B1 yttrium monoantimonide (spin polarization neglected) was studied in DFT (PBE), where its crystal density equals 5.86 g/cm3, its atomization energy per atom equals 4.62 eV per atom and its D(E_F) equals 0.14 per eV per atom. As measured, YSb (Fm-3m) has a cohesive energy of 911 kJ/mol (heats of formation). As measured, YSb (cubic, Fm-3m) has a density of 5.97 g/cm³.
Within r²SCAN+rVV10, KBF2O2H2 [Fdd2, orthorhombic] is found to have a calculated E_gap of 6.24 eV.
Fe2SiO4F [C2/c, monoclinic] was studied in PBE, unrelaxed, where its average altermagnetic spin splitting (PBE) equals 0.139 eV, its maximum altermagnetic spin splitting (PBE) equals 0.67 eV, its degree of spin polarisation of a current flowing in the optimum direction at the PBE level equals 97 % and its highest magnetic moment on any atomic site at the PBE level equals 3.61 μ_B.
silver thallium phosphide (Ag3Tl3P2) [R-3m, rhombohedral] was studied in r²SCAN+rVV10, where its volume equals 23.7 Å3/atom.